{"compound": "Ga5NAs4", "space_group": "Imm2", "system": "neutral As vacancy (site 2 of 2), 30-atom cell, from the pure elements", "method": "PET-OMAD-S (machine-learned potential)", "formation energy [eV]": 2.18}
{"compound": "HfCoNi4", "space_group": "F-43m", "method": "PBEsol+SOC", "density of states within about 0.4 eV of the Fermi level [states/eV per atom]": 1.297, "largest spin moment on one atom [μB]": 1.508, "largest orbital moment on one atom, in size [μB]": 0.134}
{"compound": "LiF (lithium fluoride)", "space_group": "I4/mmm", "system": "neutral Li vacancy, under -1.6% of biaxial strain in the (001) plane, 32-atom cell, F-rich", "method": "PBEsol", "formation energy [eV]": 0.85}
{"compound": "W2VReS8", "space_group": "Imm2", "system": "neutral Re on the S site (site 4 of 4), 24-atom cell", "method": "r2SCAN", "net spin moment of the cell [μB]": 3, "largest spin moment on one atom [μB]": 2.427}
{"compound": "(0 1 0) Sr3InAlSi2 surface", "space_group": "Imm2", "system": "7.2 Å film", "method": "r2SCAN+SOC", "work function [eV]": 3.30}
{"compound": "Pd6BiO8", "space_group": "Fm-3m", "system": "neutral Bi on the Pd site, 30-atom cell, from the pure elements", "method": "MACE-MPA-0 (machine-learned potential)", "formation energy [eV]": -1.13}
{"compound": "TiSn3S2Se6", "space_group": "P3m1", "system": "neutral Se-on-S antisite (site 2 of 2), 36-atom cell", "method": "r2SCAN+D3(BJ)", "calculated widest gap near the Fermi level [eV]": 0.285, "calculated gap between filled and empty levels [eV]": 0.285}
{"compound": "(1 1 0) In2GeSTe2 surface", "space_group": "I4mm", "system": "5.9 Å film", "method": "PBEsol", "remark": "doubtful", "density of states within about 0.2 eV of the Fermi level [states/eV per atom]": 0.412}
{"compound": "VW3CN3", "space_group": "P3m1", "method": "LDA", "density of states within about 0.4 eV of the Fermi level [states/eV per atom]": 0.414}
{"compound": "CaAg2In", "system": "(10-10)-oriented slab, about 8 Å thick (on the ordered crystal's own axes), with Zn for the outermost Ag", "method": "HSE06", "calculated band gap [eV]": 0.00}
{"compound": "In3AlPSb3", "space_group": "Pmm2", "system": "neutral P interstitial, 32-atom cell", "method": "rMS-RPBEl", "net spin moment of the cell [μB]": 0.999, "largest spin moment on one atom [μB]": 0.197}
{"compound": "LaYRhCu", "system": "(110) film, about 10 Å thick", "method": "PBEsol", "lattice constant a [Å]": 4.931, "lattice constant b [Å]": 6.973, "mean distance to the nearest neighbour [Å]": 2.764, "height between the outermost atoms [Å]": 7.971}